First-principles data

Task: estimate the PBE0-D3(BJ)//ωB97X-D3(BJ) result for e + BH₂(OH₂) → H + BH(OH₂)+ + 2e (dissociative ionization, gas phase) (remark: not checked against measurements; the neutral has a lower form).
Answer: thermochemical threshold at 0 K 10.35 eV

Q: What does r2SCAN on r2SCAN+rVV10 geometries give for a free-standing (100) film of 6 cation layers cut from antipolar orthorhombic (Pbca) HfO2 (indexed on a 10.0 × 5.2 × 5.0 Å cell, with 4 H2O taken up on each face per 26 Å² cell) (remark: not checked against measurements; some molecules are loosely bound and turn easily; sensitive to the arrangement of H)?
A: The abs. face-to-face vacuum-level offset is 0.01 eV.

Q: What does ωB97M-V//ωB97X-D3(BJ) give for gaseous Ru(dmpd) (name: (2,4-dimethylpentadienyl)ruthenium)?
A: The Ru 4d AO contribution to the ionized MO (vertical ionization) is 59 %, the C 2p AO contribution to the ionized MO (vertical ionization) is 30 %, the share of the vertical-ionization hole orbital not accounted for by the isolated atoms' occupied shells is 5 % and the RMS radius of the orbital vacated by vertical ionization is 1.7 Å.

Task: estimate the HSE06 result for one added water molecule (whole or as two hydroxyls) in amorphous Ga-Zn oxide (Ga:Zn = 1:1) (at a site beside a void where it rests at charge 0 as two hydroxyls, with O bonded to Ga at 1.85 Å, Zn at 1.99 Å, Zn at 2.49 Å, and O bonded to Ga at 1.98 Å, Zn at 2.01 Å, Zn at 2.09 Å, Fermi level at the conduction band minimum, against water vapour) (remark: a learned potential made the glass; not checked against measurements, and a related check on crystals missed; without dispersion; one site in one model; includes a lasting rearrangement of the glass).
Answer: formation energy of the defect in the 0 charge state -0.77 eV

Q: What does HSE06 give for a P-on-Nb substitution (P_Nb) in rhombohedral LiNbO₃ (space group R3c) (remark: the host's gap is unsure)?
A: The E(+2/+4) - E_VBM is 1.79 eV, the E_CBM - E(+2/+4) is 3.44 eV, the E(0/+2) - E_VBM is 1.90 eV and the E_CBM - E(0/+2) is 3.33 eV.

Q: What does ωB97M-V//r2SCAN+rVV10 give for the reaction O-H* + acetone → O-(acetone·H)* on amorphous Al₂O₃ with 7.2 OH/nm² (in-plane cell area 1.11 nm²) (remark: r2SCAN+rVV10 missed its lab check on barriers; one patch of a glass that a learned potential made; the slab has a lower form)?
A: The transition-state energy referenced to the reactants at infinite separation is 0.23 eV.

Task: estimate the ωB97M-V//ωB97X-D3(BJ) result for gaseous MgCl(OtBu) (name: (tert-butoxo)chloromagnesium).
Answer: positive-ion energy change on relaxing from the neutral's geometry -0.49 eV and E(anion//anion) − E(anion//neutral) -0.47 eV

Task: estimate the transition-state theory on optB88-vdW//r2SCAN+rVV10 result for the reaction N-H* + Ru(EtCp)2 → N-Ru(EtCp)* + EtCpH (Ru(EtCp)2 = bis(ethylcyclopentadienyl)ruthenium) at a full inhibitor layer of butanal (bound by butanal → C4H8O*; 0.9 per nm²) on a-Si₃N₄ with an areal density of 4.3 per nm² for NH₂ and 4.3 per nm² for NH (supercell area 1.16 nm², p_gas = 10 Pa) (remark: not checked against measurements; its edge-sharing tetrahedra may be unusually reactive; one patch of a glass that a learned potential made; the slab has a lower form; with estimated vibrations).
Answer: log10(net TOF / s⁻¹) at 150 °C, without competing reactions -14.4, log10(net TOF / s⁻¹) at 250 °C, without competing reactions -11.6 and log10(net TOF / s⁻¹) at 350 °C, without competing reactions -10.0

Task: estimate the r2SCAN on HSE06 geometries result for a vacancy of Ga in wurtzite GaN (space group P63mc) (charge -1, spin 1, about Cs symmetry, nucleus: Ga with 4 N at 1.92 to 1.95 Å, 1.92 Å from the atom with the most spin, mean of 4 alike) (remark: the isotropic part lacks core polarization; in a test radical the isotropic part was over 25% off the all-electron value).
Answer: ⁶⁹Ga isotropic hyperfine coupling -51.0 MHz and anisotropic part (A∥ − a_iso)/2 of the ⁶⁹Ga hyperfine interaction 0.50 MHz

Q: What does r2SCAN+rVV10 give for CF2 adsorbed on bare cubic TaN(100), distorted (coverage 0.65 per nm², intact) (remark: the thin slab distorts; the surface is metastable, as it has a lower form; at best metastable, as a reacted form is lower in r2SCAN+rVV10)?
A: The slab deformation energy is 0.92 eV, the adsorbate deformation energy is 0.28 eV, the interaction energy (E_int) of the distorted fragments, adsorbate and surface is -3.73 eV, the non-local van der Waals contribution to the adsorption energy is -0.16 eV, the change in vibrational zero-point energy (ZPE) due to adsorption is 0.05 eV and the highest harmonic wavenumber of the adsorbate is 1005 1/cm.

Task: estimate the PBEsol ΔSCF on r2SCAN+rVV10 geometries result for a C atom (in CO; bonded to O, and to Ge of the surface) of reacted Mo(CO)6 (split into C5MoO5 (on Ge) and CO (on Ge)) on unpassivated germanium (100) in the p(2×2) tilted-dimer structure (adsorbate coverage of 0.78 per nm²) (remark: its lab check passed, but had no case like this; other products may be lower; less sure, as electrons probably drifted into a level that the hole pulls down).
Answer: C 1s BE (vs. E_vac of the adsorbate-free surface, one-point calibration to experiment) 291.30 eV

Q: What does ωB97M-V//ωB97X-D3(BJ) give for the gas-phase oxidative addition Ru(C2H5)Cp(CO) + CH3CH2I → Ru(C2H5)2CpI(CO) (remark: this method missed its lab check on transition metals' reaction enthalpies)?
A: The enthalpy change of the reaction at 298 K is -38.1 kJ/mol, the reaction Gibbs energy ΔrG at 100 °C and 1 bar is 35.8 kJ/mol, the reaction Gibbs energy ΔrG at 200 °C and 1 bar is 55.7 kJ/mol, the reaction Gibbs energy ΔrG at 300 °C and 1 bar is 75.3 kJ/mol and the reaction Gibbs energy ΔrG at 400 °C and 1 bar is 94.7 kJ/mol.